With PBEsol on rescaled r2SCAN geometries, we obtain for one sulfur atom introduced into the amorphous Ti35Al15N50 structure (mean over cells, without zero-point energy) (remark: not checked against measurements; a site's energy may be too low, if the glass itself settled; a most stable site has a host atom moved to another place, and a lower one may have been missed; the glass itself settled at a site, which makes this unsure; a learned potential made the glass) an energy of solution per solute atom at the most favorable site with respect to gas-phase triplet S2 of -2.91 eV.

Calculations on a Tc-for-Al substitution in alpha-Al2O3 (space group R-3c) (charge +2, spin 1, about C1 symmetry, nucleus: Al with 6 O at 1.79 to 2.12 Å, 2.88 Å from the atom with the most spin) with r2SCAN on HSE06 geometries yield a ²⁷Al nuclear quadrupole coupling constant (NQCC) of -3.66 MHz and a local spin population from Voronoi analysis of 0.004 electrons.